Computed values

intermetallic Nb₃Zn in Pm3̄n, (111) facet by r2SCAN -> work function 3.83 eV
MnAl3 in I4/mmm, (112) surface by r2SCAN -> work function 4.25 eV
MnGe in P6/mmm, (10-13) surface by r2SCAN -> work function 4.71 eV
Mn3FeIr2 in Imma, (112) surface by r2SCAN -> work function 4.30 eV
manganese chromium vanadium telluride MnCr₂VTe₆ in R3̄, (21̄1̄6) facet by r2SCAN -> work function 5.09 eV
LuScVFe3 in Cmc21, (130) surface by r2SCAN -> work function 3.44 eV
yttrium magnesium iridium silicide Y₄MgIrSi₂ in I4/mcm, (211) facet by r2SCAN -> work function 2.96 eV
intermetallic FeCuGa in P6₃/mmc, (213̄0) facet by r2SCAN -> work function 4.74 eV